β-Si<sub>3</sub>N<sub>4</sub>(0001) (NH<sub>2</sub>: 6.0/nm², NH: 6.0/nm²), reaction N-H* + InCp → N-In* + CpH (first ligand exchange), 1.50 nm² cell by r2SCAN+rVV10 => top of the slab's occupied states referenced to vacuum before the step -4.24 eV, lowest unoccupied energy level of the starting slab with respect to vacuum -0.54 eV, ε<sub>HOMO</sub> of the product slab relative to the vacuum level after removal of any volatile product -4.51 eV, E<sub>LUMO</sub> − E<sub>vac</sub> of the slab after reaction, with any gaseous byproduct removed -1.41 eV
Cl-Si(100) surface (2×1, 1 Cl on each dimer atom), etch step (*Si)2(*SiCl)SiCl + CF3(g) → (*Si)2SiCl(CF3) + *SiCl• (CF3• breaking the Si-Si dimer bond), 1.18 nm² cell by r2SCAN+rVV10 (remark: its k-points omit Γ, so the gap may be too wide) => highest occupied orbital energy of the initial slab on the absolute vacuum scale -6.21 eV, pre-reaction lowest unoccupied energy level of the slab with respect to vacuum -4.71 eV
amorphous HfO2 with 6.7 OH per nm², reaction O-H* + HfCp(NMe2)3 → O-Hf(C5H5)(NMe2)2* + HNMe2 (first ligand exchange), 1.19 nm² cell by r2SCAN+rVV10 (remark: one patch of a glass that a learned potential made) => top of the slab's occupied states referenced to vacuum before the step -5.68 eV, lowest unoccupied energy level of the starting slab with respect to vacuum -1.43 eV, ε<sub>HOMO</sub> of the product slab relative to the vacuum level after removal of any volatile product -4.52 eV, E<sub>LUMO</sub> − E<sub>vac</sub> of the slab after reaction, with any gaseous byproduct removed -1.83 eV
AlN(000-1) under H coverage, neutral Y atom on Al's site, H on three top atoms in four, 1.00 nm² cell by r2SCAN+rVV10 (remark: includes a rearrangement of the surface; its k-points omit Γ, so the gap may be too wide) => highest occupied level of the slab (with Y in the fourth atomic layer, relative to vacuum) -3.93 eV, lowest unoccupied level of the slab (with Y in the fourth atomic layer, relative to vacuum) -0.66 eV, highest occupied level of the slab (with Y in the sixth atomic layer, relative to vacuum) -4.02 eV, lowest unoccupied level of the slab (with Y in the sixth atomic layer, relative to vacuum) -0.69 eV
Si<sub>0.5</sub>Ge<sub>0.5</sub>(100)(2×1) with two Cl per dimer (one on each atom), etch step (*Ge)(*Si)(*SiCl)GeCl + H(g) → (*Si)(*SiCl)GeHCl + *Ge• (H• breaking the Ge-Ge back bond), at a site with one Ge that starts bonded to Cl at 2.16, Si at 2.40, Si at 2.47 and Ge at 2.44 Å, whose 2.44 Å bond breaks, 1.22 nm² cell by r2SCAN+rVV10 (remark: its k-points omit Γ, so the gap may be too wide; one random arrangement of the alloy) => highest occupied orbital energy of the initial slab on the absolute vacuum scale -6.30 eV, pre-reaction lowest unoccupied energy level of the slab with respect to vacuum -4.82 eV
a-Si<sub>2</sub>N<sub>2</sub>O slab carrying 1.7 NH<sub>2</sub>, 3.4 OH and 3.4 NH per nm² of surface, etch step (*N)(*O)2SiF + HCl(g) → (*N)(*O)SiClF + *OH (HCl breaking the Si-O back bond), at the Si that starts bonded to F at 1.59, O at 1.62, O at 1.62 and N at 1.70 Å, whose 1.62 Å bond breaks, 1.18 nm² cell by r2SCAN+rVV10 (remark: one patch of a glass that a learned potential made; one site of one small amorphous model; the surface is metastable, as it has a lower form) => highest occupied orbital energy of the initial slab on the absolute vacuum scale -6.01 eV, pre-reaction lowest unoccupied energy level of the slab with respect to vacuum -1.52 eV, out-of-plane dipole change per cell at the transition state (relative to the surface before reaction, positive outwards) -0.39 e Å, Hirshfeld partial charge on the reacting oxygen in the transition state -0.17 e
otherwise clean GaP(001)-2×4 with mixed dimers, reaction AsH2C(CH3)3(g) + Cl* → AsHC(CH3)3* + HCl(g) (exchange with a surface group; the molecule's H atom bonds to the surface group's Cl atom, and the rest of the molecule stays on the surface) at a surface Ga atom, a neighbouring P bears H, 2.36 nm² cell by r2SCAN+rVV10 (remark: its k-points omit Γ, so the gap may be too wide) => top of the slab's occupied states referenced to vacuum before the step -5.22 eV, lowest unoccupied energy level of the starting slab with respect to vacuum -3.76 eV, ε<sub>HOMO</sub> of the product slab relative to the vacuum level after removal of any volatile product -4.78 eV
amorphous SiO<sub>2</sub> with an areal fluorine density of 4.1 atoms/nm², etch step (*O)SiF3 + H2O(g) → *OH + SiF3(OH)(g) (H2O breaking the last Si-O back bond; once the site has reacted with 2 HF), at the Si that starts bonded to F at 1.56, F at 1.57, F at 1.57 and O at 1.60 Å, whose 1.60 Å bond breaks, 1.45 nm² cell by r2SCAN+rVV10 (remark: one edge is a state of the slab's back; one patch of a glass that a learned potential made; one site of one small amorphous model; the surface is metastable, as it has a lower form) => highest occupied orbital energy of the initial slab on the absolute vacuum scale -8.70 eV, pre-reaction lowest unoccupied energy level of the slab with respect to vacuum -2.14 eV, position of the slab's highest occupied electronic level after the step and loss of any gaseous product (vacuum level set to zero) -8.48 eV
Ge(111) with a single hydrogen atom chemisorbed on each first-layer germanium atom, etch step (*Ge)2GeH2 → the surface without it + GeH2(g) (GeH2 leaving; once the site has reacted with 1 H2), 1.25 nm² cell by r2SCAN+rVV10 (remark: its k-points omit Γ, so the gap may be too wide) => highest occupied orbital energy of the initial slab on the absolute vacuum scale -4.74 eV, pre-reaction lowest unoccupied energy level of the slab with respect to vacuum -3.20 eV
pristine (110) facet of InP, reaction NH3(g) → NH2* + H* (dissociative adsorption; NH2 goes to the In atom and H to the P atom) at two bonded surface atoms (bare In and bare P), 1.47 nm² cell by r2SCAN+rVV10 (remark: its k-points omit Γ, so the gap may be too wide) => top of the slab's occupied states referenced to vacuum before the step -5.61 eV, lowest unoccupied energy level of the starting slab with respect to vacuum -3.66 eV
ZnF<sub>2</sub> (101), 1.32 nm² cell by HSE06-D3(BJ)//r2SCAN+rVV10 => E<sub>HOMO</sub> of the slab (vs. vacuum level) -9.40 eV, conduction band edge position of the slab vs. vacuum -3.68 eV
Al<sub>2</sub>O<sub>3</sub> (amorphous, clean surface), etch step *AlBr2 + HBr(g) → *AlBr2-Br + H (on 1 Br) (HBr splitting its H-Br bond; once the site has reacted with 2 HBr), at a site with one Al that starts bonded to O at 1.70, O at 1.78, O at 1.83 and Br at 2.29 Å, 1.11 nm² cell by r2SCAN+rVV10 (remark: one patch of a glass that a learned potential made; the reference surface relaxed to a lower form; the site starts with other ligands than the equation's) => highest occupied orbital energy of the initial slab on the absolute vacuum scale -7.51 eV, pre-reaction lowest unoccupied energy level of the slab with respect to vacuum -3.12 eV
bare GaAs(110), etch step ClF3(g) → ClF (on 1 As) + 2 F (each on 1 Ga) (ClF3 breaking its Cl-F bond), 1.35 nm² cell by r2SCAN+rVV10 (remark: its k-points omit Γ, so the gap may be too wide) => highest occupied orbital energy of the initial slab on the absolute vacuum scale -5.54 eV, pre-reaction lowest unoccupied energy level of the slab with respect to vacuum -3.86 eV
clean Si(001)-2×1 whose outermost layer is P, neutral In atom on Si's site, 2.36 nm² cell by r2SCAN+rVV10 (remark: includes a rearrangement of the surface; its k-points omit Γ, so the gap may be too wide) => highest occupied level of the slab (with In in the third atomic layer (under a dimer row), relative to vacuum) -5.66 eV, lowest unoccupied level of the slab (with In in the third atomic layer (under a dimer row), relative to vacuum) -5.34 eV
Cu<sub>2</sub>O(111) (clean surface), etch step HF(g) → F (on 1 Cu) + H (on 1 O), with the surface's Cu-Cu, Cu-Cu and Cu-Cu formed, and Cu-Cu, Cu-Cu, Cu-Cu, Cu-Cu, Cu-Cu and Cu-Cu parted (HF splitting its H-F bond, starting over Cu and O), 1.24 nm² cell by r2SCAN+rVV10 (remark: the starting surface has a lower form; the surface is metastable, as it has a lower form) => highest occupied orbital energy of the initial slab on the absolute vacuum scale -5.20 eV, pre-reaction lowest unoccupied energy level of the slab with respect to vacuum -4.31 eV, out-of-plane dipole change per cell with the reaction products still adsorbed (relative to the surface before reaction, positive outwards) -0.02 e Å
Si(001)-(2×1):H, neutral In atom on Si's site, 2.36 nm² cell by r2SCAN+rVV10 (remark: its k-points omit Γ, so the gap may be too wide) => highest occupied level of the slab (with In in the fourth atomic layer (under a dimer row), relative to vacuum) -4.97 eV, lowest unoccupied level of the slab (with In in the fourth atomic layer (under a dimer row), relative to vacuum) -4.84 eV, highest occupied level of the slab (with In in the sixth atomic layer, relative to vacuum) -4.95 eV